Calculated properties

compound  symmetry  system  theory  remark  result
PbRuO3  R3m  -  MACE-MPA-0 (machine-learned potential)  not the ground state  volume per atom 13 Å^3/atom
ScSi2TaO8  I-4m2  uniaxial strain ∥ [001]: +1%  optB86b-vdW  -  harmonic mean of the directional hole effective masses 2.507 m_e